r2SCAN+rVV10 gives Cs2KBP2 in C2/m a frequency of the highest phonon mode of 1162 cm^-1, a highest zone-centre LO frequency of 1162 cm^-1, a phonon band centre of 199 cm^-1, a first-moment Debye temperature of 381 K, a largest gap in the vibrational density of states (VDOS) of 626 cm^-1 and a zero-point vibrational energy (ZPVE) of 37.0 meV per atom.
r2SCAN gives AgBi(CO3)2 in C2/c a frequency of the highest phonon mode of 1625 cm^-1 and a highest zone-centre LO frequency of 1625 cm^-1.
r2SCAN predicts that B33 HfNi in Cmcm, No. 63 has a frequency of the highest phonon mode of 241 cm^-1, a phonon band centre of 145 cm^-1, a first-moment Debye temperature of 279 K, a largest gap in the vibrational density of states (VDOS) of 7 cm^-1, a zero-point vibrational energy (ZPVE) of 27.0 meV per atom and an isochoric specific heat capacity (298 K) of 0.201 kJ/(kg K).
r2SCAN predicts that Sr2Hf3O8 in C2/m has a frequency of the highest phonon mode of 671 cm^-1, a phonon band centre of 325 cm^-1, a first-moment Debye temperature of 624 K, a largest gap in the vibrational density of states (VDOS) of 0 cm^-1, a zero-point vibrational energy (ZPVE) of 60.5 meV per atom and an isochoric specific heat capacity (298 K) of 0.306 kJ/(kg K).
r2SCAN+U gives MnGaF5·2H2O in Imma a frequency of the highest phonon mode of 3687 cm^-1, a highest zone-centre LO frequency of 3687 cm^-1, a phonon band centre of 723 cm^-1, a first-moment Debye temperature of 1386 K, a largest gap in the vibrational density of states (VDOS) of 1873 cm^-1 and a zero-point vibrational energy (ZPVE) of 134.4 meV per atom.
r2SCAN gives Rb₄Ca₃H₁₀ in I4/mmm, No. 139 a frequency of the highest phonon mode of 1323 cm^-1, a phonon band centre of 459 cm^-1, a first-moment Debye temperature of 881 K, a largest gap in the vibrational density of states (VDOS) of 163 cm^-1, a zero-point vibrational energy (ZPVE) of 85.4 meV per atom and an isochoric specific heat capacity (298 K) of 0.607 kJ/(kg K).
r2SCAN+U predicts that Na₂Co(HPO₃)₂ in P2₁2₁2₁, No. 19 has a frequency of the highest phonon mode of 2512 cm^-1, a highest zone-centre LO frequency of 2512 cm^-1, a phonon band centre of 576 cm^-1, a first-moment Debye temperature of 1104 K, a largest gap in the vibrational density of states (VDOS) of 1230 cm^-1 and a zero-point vibrational energy (ZPVE) of 107.1 meV per atom.
r2SCAN+rVV10 gives Ca₂ZnBiSb in Cmc2₁, No. 36 a frequency of the highest phonon mode of 245 cm^-1, a phonon band centre of 124 cm^-1, a first-moment Debye temperature of 237 K, a largest gap in the vibrational density of states (VDOS) of 0 cm^-1, a zero-point vibrational energy (ZPVE) of 23.0 meV per atom and an isochoric specific heat capacity (298 K) of 0.253 kJ/(kg K).